DFT results

Al4As4Ca [P3m1] / r2SCAN / density 3.57 g/cm³ / cohesive energy 3.82 eV/atom
Ag2Au5Pd5 [P-4m2] / r2SCAN / density 14.68 g/cm³ / energy above competing phases -3 meV/atom / cohesive energy 3.71 eV/atom / states at Fermi level 0.20 per eV per atom